Computed values

* HfZr2Nb2N5 (I4mm), at 5 GPa: BLYP volume 11.8 Å³/atom
* Ag2NiSn (#6): r2SCAN volume 17.0 Å³/atom
* W2CoPt (Pmm2), at 8 GPa: LDA density of states within about 0.2 eV of the Fermi level 0.537 states/eV per atom, mean Fermi velocity 4.721 10⁵ m/s
* V2AlC MAX phase (P63/mmc), +1.2% uniaxial strain along [11-20]: SevenNet-l3i5 (machine-learned potential) volume 12.1 Å³/atom